## CCCHCCF2* → CCCHCCF* + F* on the Al-terminated θ-CuAl2(001) surface
harmonic transition-state theory on r²SCAN+rVV10//rev-vdW-DF2 results
remark: the same calculation in rev-vdW-DF2 missed its lab check on barriers
log₁₀ of the forward rate constant k_f (s⁻¹) at 200 °C: 9.4
log₁₀ of the forward rate constant k_f (s⁻¹) at 300 °C: 10.0
log₁₀ of the forward rate constant k_f (s⁻¹) at 400 °C: 10.4
log10 of the reverse rate coefficient in s⁻¹ per surface site at 300 °C, for unit coverages of the reacting species: -8.6

## NH3* → NH2* + H* on Rh(111) precovered with 3.0 CH2CHCH2/nm², 1.01 nm² cell
harmonic transition-state theory on r²SCAN+rVV10//rev-vdW-DF2 results
remark: the same calculation in rev-vdW-DF2 missed its lab check on clean surfaces' barriers; the slab's lower magnetic state isn't used
log₁₀ of the forward rate constant k_f (s⁻¹) at 200 °C: 2.5
log₁₀ of the forward rate constant k_f (s⁻¹) at 300 °C: 4.5
log₁₀ of the forward rate constant k_f (s⁻¹) at 400 °C: 5.9
log10 of the reverse rate coefficient in s⁻¹ per surface site at 300 °C, for unit coverages of the reacting species: 2.8
decadic logarithm of the reactive sticking coefficient at 300 °C in the absence of blocking by the layer: -4.4

## surface reaction CHC(C)C_ads → CCC_ads + CH_ads over Ru(10-15)
harmonic transition-state theory on r²SCAN+rVV10//rev-vdW-DF2 results
remark: the same calculation in rev-vdW-DF2 missed its lab check on barriers
log₁₀ of the forward rate constant k_f (s⁻¹) at 200 °C: 7.0
log₁₀ of the forward rate constant k_f (s⁻¹) at 300 °C: 8.1
log₁₀ of the forward rate constant k_f (s⁻¹) at 400 °C: 8.9
log10 of the reverse rate coefficient in s⁻¹ per surface site at 300 °C, for unit coverages of the reacting species: -0.8

## Al(CH3CH(CH2)CH3)(acac)_ads → Al(CH3CH(CH2)CH3)_ads + acac_ads on a CoAl(110) slab with a mixed Al/Co surface layer, acac: acetylacetonate
harmonic transition-state theory on RPBE//rev-vdW-DF2 results
remark: the program warned about an electronic state; the saddle has no imaginary mode on a rigid slab; DFT didn't follow the whole path
log₁₀ of the forward rate constant k_f (s⁻¹) at 200 °C: 4.6
log₁₀ of the forward rate constant k_f (s⁻¹) at 300 °C: 6.2
log₁₀ of the forward rate constant k_f (s⁻¹) at 400 °C: 7.3

## CH2C(CH)O* + O* → CH2C(C)O* + OH* step on the (111) surface of Pt
harmonic transition-state theory on RPBE//rev-vdW-DF2 results
log₁₀(k_1/s⁻¹), forward step, per site with θ = 1 for each adsorbed reactant, T = 200 °C: -0.5
log₁₀(k_1/s⁻¹), forward step, per site with θ = 1 for each adsorbed reactant, T = 300 °C: 1.9
log₁₀(k_1/s⁻¹), forward step, per site with θ = 1 for each adsorbed reactant, T = 400 °C: 3.6
log10 of the reverse rate coefficient in s⁻¹ per surface site at 300 °C, for unit coverages of the reacting species: 0.7

## surface reaction cyclo[CH(SiI2)CHCHCHCH](ads) → Cp(ads) + SiI2(ads) on Si-terminated hexagonal MoSi2(10-11)
harmonic transition-state theory on rev-vdW-DF2 results
remark: this method missed its lab check on barriers; the surface itself rearranges
log₁₀ of the forward rate constant k_f (s⁻¹) at 200 °C: 5.2
log₁₀ of the forward rate constant k_f (s⁻¹) at 300 °C: 6.7
log₁₀ of the forward rate constant k_f (s⁻¹) at 400 °C: 7.8
log10 of the reverse rate coefficient in s⁻¹ per surface site at 300 °C, for unit coverages of the reacting species: 5.0

## dissociation of adsorbed Rh(C2H5)F into adsorbed Rh(C2H5) and F on the Al/Rh-terminated RhAl(110) surface
harmonic transition-state theory on optB88-vdW//rev-vdW-DF2 results
remark: the same calculation in rev-vdW-DF2 missed its lab check on barriers
log₁₀ of the forward rate constant k_f (s⁻¹) at 200 °C: 10.7
log₁₀ of the forward rate constant k_f (s⁻¹) at 300 °C: 11.0
log₁₀ of the forward rate constant k_f (s⁻¹) at 400 °C: 11.2
log10 of the reverse rate coefficient in s⁻¹ per surface site at 300 °C, for unit coverages of the reacting species: 7.4

## the reaction CH3C(CH3)N* → CH3C(CH2)N* + H* on Al/Ni-terminated NiAl(110)
harmonic transition-state theory on optB88-vdW//rev-vdW-DF2 results
remark: the same calculation in rev-vdW-DF2 missed its lab check on barriers
log₁₀ of the forward rate constant k_f (s⁻¹) at 200 °C: 4.0
log₁₀ of the forward rate constant k_f (s⁻¹) at 300 °C: 5.6
log₁₀ of the forward rate constant k_f (s⁻¹) at 400 °C: 6.8
log10 of the reverse rate coefficient in s⁻¹ per surface site at 300 °C, for unit coverages of the reacting species: 8.5

## COOH(a) → CO2(a) + H(a) on the Ir(211) facet
harmonic transition-state theory on RPBE//rev-vdW-DF2 results
log₁₀ of the forward rate constant k_f (s⁻¹) at 200 °C: 3.7
log₁₀ of the forward rate constant k_f (s⁻¹) at 300 °C: 5.4
log₁₀ of the forward rate constant k_f (s⁻¹) at 400 °C: 6.6
log10 of the reverse rate coefficient in s⁻¹ per surface site at 300 °C, for unit coverages of the reacting species: 3.6

## reaction Ni(CH2CHCH2)(Cp)* → Ni(CH2CHCH)(Cp)* + H* on Ni-terminated δ-Ni2Si(100) (axes b < a < c)
harmonic transition-state theory on optB88-vdW//rev-vdW-DF2 results
remark: the same calculation in rev-vdW-DF2 missed its lab check on barriers
log₁₀ of the forward rate constant k_f (s⁻¹) at 200 °C: 8.6
log₁₀ of the forward rate constant k_f (s⁻¹) at 300 °C: 9.3
log₁₀ of the forward rate constant k_f (s⁻¹) at 400 °C: 9.8
log10 of the reverse rate coefficient in s⁻¹ per surface site at 300 °C, for unit coverages of the reacting species: 10.6
log10 of the reactive sticking coefficient at 300 °C: 0.0

## surface reaction CH3OH_ads → CH3_ads + OH_ads over Mo(110)
harmonic transition-state theory on optB88-vdW//rev-vdW-DF2 results
remark: the same calculation in rev-vdW-DF2 missed its lab check on barriers; a lower path, on which other bonds change too, may exist
log₁₀ of the forward rate constant k_f (s⁻¹) at 200 °C: 3.7
log₁₀ of the forward rate constant k_f (s⁻¹) at 300 °C: 5.3
log₁₀ of the forward rate constant k_f (s⁻¹) at 400 °C: 6.5
log10 of the reverse rate coefficient in s⁻¹ per surface site at 300 °C, for unit coverages of the reacting species: -11.3
log10 of the reactive sticking coefficient at 300 °C: -3.5

## reaction H2* + Cl* → HCl* + H* on Si-terminated MnP-type RhSi(011) (axes b < a < c)
harmonic transition-state theory on rev-vdW-DF2 results
remark: this method missed its lab check on barriers
log₁₀(k_1/s⁻¹), forward step, per site with θ = 1 for each adsorbed reactant, T = 200 °C: -0.4
log₁₀(k_1/s⁻¹), forward step, per site with θ = 1 for each adsorbed reactant, T = 300 °C: 1.3
log₁₀(k_1/s⁻¹), forward step, per site with θ = 1 for each adsorbed reactant, T = 400 °C: 2.5
log10 of the reverse rate coefficient in s⁻¹ per surface site at 300 °C, for unit coverages of the reacting species: 10.2

## PF(ad) → F(ad) + P(ad) on IrSi(011) (Si termination, b < a < c)
harmonic transition-state theory on RPBE//rev-vdW-DF2 results
log₁₀ of the forward rate constant k_f (s⁻¹) at 200 °C: 10.0
log₁₀ of the forward rate constant k_f (s⁻¹) at 300 °C: 10.5
log₁₀ of the forward rate constant k_f (s⁻¹) at 400 °C: 10.8
log10 of the reverse rate coefficient in s⁻¹ per surface site at 300 °C, for unit coverages of the reacting species: 2.5

## CNH* dissociation into NH* and C* on the Al/Sc-terminated Al3Sc(111) surface
harmonic transition-state theory on r²SCAN+rVV10//rev-vdW-DF2 results
remark: the same calculation in rev-vdW-DF2 missed its lab check on barriers
log₁₀ of the forward rate constant k_f (s⁻¹) at 200 °C: 9.7
log₁₀ of the forward rate constant k_f (s⁻¹) at 300 °C: 10.3
log₁₀ of the forward rate constant k_f (s⁻¹) at 400 °C: 10.7

## TaF5* + NH3* formation from Ta(NH3)F5* on the (10-11) plane of ε-TaN with a terminating N layer
harmonic transition-state theory on rev-vdW-DF2 results
remark: this method missed its lab check on barriers; the barrier may be far too high, as the path may not begin at the reactant's lowest pose
log₁₀ of the forward rate constant k_f (s⁻¹) at 200 °C: 0.3
log₁₀ of the forward rate constant k_f (s⁻¹) at 300 °C: 2.8
log₁₀ of the forward rate constant k_f (s⁻¹) at 400 °C: 4.5
log10 of the reverse rate coefficient in s⁻¹ per surface site at 300 °C, for unit coverages of the reacting species: -2.3

## splitting of chemisorbed Al(CH3)BrCl into adsorbed Al(CH3)Br and a chlorine adatom on Al-terminated Al3Ta(110)
harmonic transition-state theory on RPBE//rev-vdW-DF2 results
remark: no saddle was found on the path
log₁₀ of the forward rate constant k_f (s⁻¹) at 200 °C: 9.6
log₁₀ of the forward rate constant k_f (s⁻¹) at 300 °C: 10.4
log₁₀ of the forward rate constant k_f (s⁻¹) at 400 °C: 10.9
log10 of the reactive sticking coefficient at 300 °C: 0.0

## reaction Al(C2H5)2(Cp)* → Al(C2H5)2* + (Cp)* on Al-terminated γ-TiAl(110)
harmonic transition-state theory on r²SCAN+rVV10//rev-vdW-DF2 results
remark: the same calculation in rev-vdW-DF2 missed its lab check on barriers; no saddle was found on the path; the slab's lower magnetic state isn't used; a reactant or product has no intact minimum; further bonds break past the saddle
log₁₀ of the forward rate constant k_f (s⁻¹) at 200 °C: 10.5
log₁₀ of the forward rate constant k_f (s⁻¹) at 300 °C: 11.0
log₁₀ of the forward rate constant k_f (s⁻¹) at 400 °C: 11.4
log10 of the reactive sticking coefficient at 300 °C: 0.0

## the reaction Ti(N(CH3)2)2(NH3)* → Ti(N(CH3)2)2(NH2)* + H* on N/Ti-terminated TiN(100)
harmonic transition-state theory on rev-vdW-DF2 results
remark: this method missed its lab check on barriers; the barrier may be too low, as DFT didn't follow the whole path
log₁₀ of the forward rate constant k_f (s⁻¹) at 200 °C: 9.2
log₁₀ of the forward rate constant k_f (s⁻¹) at 300 °C: 9.8
log₁₀ of the forward rate constant k_f (s⁻¹) at 400 °C: 10.2
log10 of the reverse rate coefficient in s⁻¹ per surface site at 300 °C, for unit coverages of the reacting species: 5.6

## forward step Co(CH3N(CH2)CH2CH2N(CH3)CH3)* → Co* + CH3N(CH2)CH2CH2N(CH3)CH3* on the mixed Co/Si-terminated CoSi(100) surface
harmonic transition-state theory on optB88-vdW//rev-vdW-DF2 results
remark: the same calculation in rev-vdW-DF2 missed its lab check on barriers; DFT didn't follow the whole path
log₁₀ of the forward rate constant k_f (s⁻¹) at 200 °C: -9.0
log₁₀ of the forward rate constant k_f (s⁻¹) at 300 °C: -5.2
log₁₀ of the forward rate constant k_f (s⁻¹) at 400 °C: -2.5
log10 of the reverse rate coefficient in s⁻¹ per surface site at 300 °C, for unit coverages of the reacting species: 2.0

## decomposition of adsorbed CH3OH to adsorbed CH3 and adsorbed OH on Al/Ir-terminated IrAl(110)
harmonic transition-state theory on r²SCAN+rVV10//rev-vdW-DF2 results
remark: the same calculation in rev-vdW-DF2 missed its lab check on barriers
log₁₀ of the forward rate constant k_f (s⁻¹) at 200 °C: -1.4
log₁₀ of the forward rate constant k_f (s⁻¹) at 300 °C: 1.2
log₁₀ of the forward rate constant k_f (s⁻¹) at 400 °C: 3.1
log10 of the reverse rate coefficient in s⁻¹ per surface site at 300 °C, for unit coverages of the reacting species: -5.6
log10 of the reactive sticking coefficient at 300 °C: -7.8

## reaction SiOC(CH3)(CHC(CH3)(O))* → acac* + Si* on Si-terminated NiSi2(111), acac: acetylacetonate
harmonic transition-state theory on rev-vdW-DF2 results
remark: this method missed its lab check on barriers
log₁₀ of the forward rate constant k_f (s⁻¹) at 200 °C: 3.4
log₁₀ of the forward rate constant k_f (s⁻¹) at 300 °C: 5.3
log₁₀ of the forward rate constant k_f (s⁻¹) at 400 °C: 6.6
log10 of the reverse rate coefficient in s⁻¹ per surface site at 300 °C, for unit coverages of the reacting species: 5.8

## surface reaction CHCN_ads → CH_ads + CN_ads over Co(0001)
harmonic transition-state theory on RPBE//rev-vdW-DF2 results
log₁₀ of the forward rate constant k_f (s⁻¹) at 200 °C: 5.5
log₁₀ of the forward rate constant k_f (s⁻¹) at 300 °C: 6.7
log₁₀ of the forward rate constant k_f (s⁻¹) at 400 °C: 7.6
log10 of the reverse rate coefficient in s⁻¹ per surface site at 300 °C, for unit coverages of the reacting species: 4.1

## CHOH* dissociation to CH* + OH* on NbSi2(10-12)-Si
harmonic transition-state theory on r²SCAN+rVV10//rev-vdW-DF2 results
remark: the same calculation in rev-vdW-DF2 missed its lab check on barriers; the surface itself rearranges
log₁₀ of the forward rate constant k_f (s⁻¹) at 200 °C: 6.8
log₁₀ of the forward rate constant k_f (s⁻¹) at 300 °C: 8.0
log₁₀ of the forward rate constant k_f (s⁻¹) at 400 °C: 8.8

## the reaction CHNH2* → NH2* + CH* on Co/Si-terminated CoSi2(110)
harmonic transition-state theory on RPBE//rev-vdW-DF2 results
log₁₀ of the forward rate constant k_f (s⁻¹) at 200 °C: 1.0
log₁₀ of the forward rate constant k_f (s⁻¹) at 300 °C: 3.2
log₁₀ of the forward rate constant k_f (s⁻¹) at 400 °C: 4.7
log10 of the reverse rate coefficient in s⁻¹ per surface site at 300 °C, for unit coverages of the reacting species: -4.0

## RuO(OH)_ads → RuO_ads + OH_ads step on the Ru/Si-terminated surface of CsCl-type RuSi(110)
harmonic transition-state theory on r²SCAN+rVV10//rev-vdW-DF2 results
remark: the same calculation in rev-vdW-DF2 missed its lab check on barriers
log₁₀ of the forward rate constant k_f (s⁻¹) at 200 °C: 3.2
log₁₀ of the forward rate constant k_f (s⁻¹) at 300 °C: 4.9
log₁₀ of the forward rate constant k_f (s⁻¹) at 400 °C: 6.1
log10 of the reverse rate coefficient in s⁻¹ per surface site at 300 °C, for unit coverages of the reacting species: 8.2

## CH3CH(CH3)NC(CH3)NC(CH2)CH3(a) → CH3CH(CH2)NC(CH3)NC(CH2)CH3(a) + H(a) on the Cu(111) facet
harmonic transition-state theory on rev-vdW-DF2 results
remark: this method missed its lab check on barriers
log₁₀ of the forward rate constant k_f (s⁻¹) at 200 °C: -0.1
log₁₀ of the forward rate constant k_f (s⁻¹) at 300 °C: 2.1
log₁₀ of the forward rate constant k_f (s⁻¹) at 400 °C: 3.6
log10 of the reverse rate coefficient in s⁻¹ per surface site at 300 °C, for unit coverages of the reacting species: 7.4

## reaction Zr(N(CH3)2)2* → Zr(CH3NCH2)(N(CH3)2)* + H* on Si-terminated ZrSi2(021) (axes c < a < b)
harmonic transition-state theory on r²SCAN+rVV10//rev-vdW-DF2 results
remark: the same calculation in rev-vdW-DF2 missed its lab check on barriers; the barrier may be too low, as DFT didn't follow the whole path
log₁₀ of the forward rate constant k_f (s⁻¹) at 200 °C: 2.6
log₁₀ of the forward rate constant k_f (s⁻¹) at 300 °C: 4.4
log₁₀ of the forward rate constant k_f (s⁻¹) at 400 °C: 5.6
log10 of the reverse rate coefficient in s⁻¹ per surface site at 300 °C, for unit coverages of the reacting species: 0.9

## dissociation of adsorbed CO2 into adsorbed CO and O on the Ni/Si-terminated NiSi(111) surface
harmonic transition-state theory on optB88-vdW//rev-vdW-DF2 results
remark: the same calculation in rev-vdW-DF2 missed its lab check on barriers
log₁₀ of the forward rate constant k_f (s⁻¹) at 200 °C: 8.1
log₁₀ of the forward rate constant k_f (s⁻¹) at 300 °C: 9.1
log₁₀ of the forward rate constant k_f (s⁻¹) at 400 °C: 9.8
log10 of the reverse rate coefficient in s⁻¹ per surface site at 300 °C, for unit coverages of the reacting species: 2.7
log10 of the reactive sticking coefficient at 300 °C: 0.0

## the reaction Al(CH3CH(CH3)O)I* → AlI* + CH3CH(CH3)O* on Al-terminated Al3Ti(110)
harmonic transition-state theory on rev-vdW-DF2 results
remark: this method missed its lab check on barriers; the saddle has no imaginary mode on a rigid slab
log₁₀ of the forward rate constant k_f (s⁻¹) at 200 °C: 4.2
log₁₀ of the forward rate constant k_f (s⁻¹) at 300 °C: 5.7
log₁₀ of the forward rate constant k_f (s⁻¹) at 400 °C: 6.7
log10 of the reverse rate coefficient in s⁻¹ per surface site at 300 °C, for unit coverages of the reacting species: 10.0

## reaction TiCl* → Ti* + Cl* on Si/Ti-terminated C54-TiSi2(131) (axes a < b < c)
harmonic transition-state theory on optB88-vdW//rev-vdW-DF2 results
remark: the same calculation in rev-vdW-DF2 missed its lab check on barriers
log₁₀ of the forward rate constant k_f (s⁻¹) at 200 °C: 3.7
log₁₀ of the forward rate constant k_f (s⁻¹) at 300 °C: 5.2
log₁₀ of the forward rate constant k_f (s⁻¹) at 400 °C: 6.3
log10 of the reverse rate coefficient in s⁻¹ per surface site at 300 °C, for unit coverages of the reacting species: 10.3